DFT results

| formula | symmetry | case | theory | result |
|---|---|---|---|---|
| monoclinic ZrO2 | P21/c | Si_Zr-Si_Zr pair, spin-1/2 center with charge +1 and roughly C1 symmetry | PBEsol on HSE06 geometries | total spin population on the O atoms 1.01 electrons; total spin population on the Si atoms 0.00 electrons; total spin population on the Zr atoms -0.01 electrons |
| rutile TiO2 | P42/mnm | Os_Ti center, q = -1, S = 1/2, ~C_2h | DD-PBE0 on HSE06 geometries | total spin population on the O atoms 0.23 electrons; total spin population on the Os atoms 0.75 electrons; total spin population on the Ti atoms 0.02 electrons |
| rutile SnO2 | - | Sc_Sn center, +1 charge state, total spin 1, close to C2v | r²SCAN on HSE06 geometries | total spin population on the O atoms 2.06 electrons; total spin population on the Sc atoms -0.02 electrons; total spin population on the Sn atoms -0.04 electrons |